Computed values

Formula, Symmetry, System, Functional, Result
Ca1 O6 Sn1 Te1, P312, -, MACE-MPA-0+D3(BJ) (machine-learned potential), volume per atom 13.6 A^3/atom
AlIn5Sb6, P31m, -, mBJ, directionally averaged hole effective mass (harmonic mean) 0.111 m0
Au1 Ga1 Se2, Cc, "neutral Vac_Se (site 2 of 2), 32-atom simulation cell, with respect to the elemental phases", PET-OMat-S+D3(BJ) (machine-learned potential), formation enthalpy 1.64 eV
Al2 Ni1 Tb1, Cmcm, "(001)-oriented surface, t_film = 10.3 Å", DFT (PBEsol), surface energy 1.82 J m-2
TiV2Mn, Immm, "neutral Mn vacancy, 36-atom cell", HISS, DOS within ~0.4 eV of EF 0.716 states/eV per atom
Ir4 Pt5, I4/mmm, "(100)-oriented surface, t_film = 16.5 Å", DFT (PBEsol), workfunction 5.22 eV
Au2 Ga4 Sr3, C2/m, "(010)-oriented surface, t_film = 9.0 Å", HSEsol, calculated VBM–CBM gap 0.00 eV
Sc5Co2Au, Fmmm, -, DFT (r2SCAN), unit cell dimension a 9.682 angstrom; b-axis lattice constant 9.696 angstrom; unit cell dimension c 12.89 angstrom
ordered Hf0.5Zr0.5GeAs, P4mm, "Si_As (5-fold site), 1/8 substitution", BLYP, DOS within ~0.4 eV of EF 0.353 states/eV per atom
Au1 Cu1 Pt2, P63/mmc, "(11-20)-oriented surface, t_film = 4.1 Å", DFT (PBEsol), surface energy 2.03 J m-2
Br1 F2 Na1 Sn1, P21/m, "(010)-oriented surface, t_film = 6.1 Å", DFT (PBEsol), ionization potential (IP) 5.58 eV
Ca1 Fe1 Mn1 Si2, I-4m2, -, BLYP, DOS within ~0.2 eV of EF 0.543 states/eV per atom; spin polarization ratio near the Fermi energy -20.08 %; maximum site-projected spin moment 2.158 μ_B